formula	symmetry	case	functional	remark	kL (T = 200 K) [W m⁻¹ K⁻¹]	kL (T = 400 K) [W m⁻¹ K⁻¹]	kL (T = 600 K) [W m⁻¹ K⁻¹]
3C-silicon carbide	F-43m	Zn_Si center, charge -2, defect conc. 1E20 cm-3, w/o free-carrier scattering	PBEsol (partly with r2SCAN force constants) + T-matrix and Boltzmann transport	the same calculation in r2SCAN missed its lab check on dopants that give free carriers; the defect's scattering is probably a little low; may not be converged in the phonon mesh	333	170	119
wurtzite aluminum nitride	P63mc	Ni_Al center, neutral charge state, spin moment 3 μB, defect density 1×10²⁰ cm⁻³, orientationally averaged	PBEsol (partly with r2SCAN force constants) + T-matrix and Boltzmann transport	the same calculation in r2SCAN missed its lab check; leaves out scattering by the defect's spin or reorientation	251	124	84.7